First-principles data

[DFT-r2SCAN] YRuRhSi2 (space group I-4m2), 99Ru Mössbauer spectrum: δIS (Ru, rel. to Ru metal) = -0.30 mm/s, quadrupole coupling eQV_zz at the Ru site = 0.07 mm/s, electric field gradient Vzz at Ru = 0.94 ×10²¹ V/m², asymmetry parameter η of the Ru EFG tensor = 0.00